Computed values

Within RPBE, Mn at the Ir/TiN coincidence phase boundary with (111) planes facing each other and Ti-terminated TiN (one solute atom per 1.02 nm², matched at 16:13 surface cells, rotated by 13.9°, TiN strained by 0.8% and 0.8%) (remark: not checked against measurements; an idealized interface, with no sites tried inside the TiN) is found to have a segregation energy at the preferred site with respect to the substitutional position in bulk Ir (negative = exothermic) of 0.02 eV.

fcc Ir symmetric tilt Σ5 (310)/[001] GB with Mo solute (one solute atom per 0.94 nm²) was studied in GGA-PBEsol (remark: the same calculation in r2SCAN missed its lab check), where its segregation energy at the preferred site with respect to the substitutional position in bulk Ir (negative = exothermic) equals -0.27 eV.